Simulation summary

* orthorhombic CaCl₂(0 0 1) (Pnnm), d_slab = 4.1 Å: rSCAN IP 8.38 eV